Simulation summary

DFT (r2SCAN) gives α-trilithium nitride (-1% biaxial strain in the (0001) plane) a calculated smallest direct gap of 1.707 eV.
TM predicts that SbTlF6 in R-3 has a calculated smallest direct gap of 4.463 eV.
DFT (PBEsol) predicts that C7 Ta6 Zr1 in C2/m has a density of states within about 0.4 eV of the Fermi level of 0.294 states/eV per atom.
HSE06+D3 predicts that C₁₀H₁₂O₈ in P1̄ (at 4 GPa) has a calculated band gap of 4.51 eV.
DFT (r2SCAN) predicts that ordered In₀.₂₅Al₀.₇₅N in Pm (+3% biaxial strain in the (001) plane, other dimensions held) has an energy relative to the unstrained cell of 27.41 meV/atom and a mean in-plane stress, positive in tension of 11.96 GPa.
hybrid DFT (HSE06) predicts that Be3 Hg1 Te4 in P4̄3m has a bulk modulus of 55 GPa.
DFT (PBEsol) predicts that Li2 Mn1 Si1 Te4 in I4̄2m (on the lattice of MgLi2SiTe4) has a bulk modulus of 27 GPa.
SevenNet-0 (machine-learned potential) gives La1 Sn1 in Cmcm (+4.5% shear strain between [100] and [010]) an energy relative to the unstrained cell of 1.934 meV/atom and a shear stress of 0.429 GPa.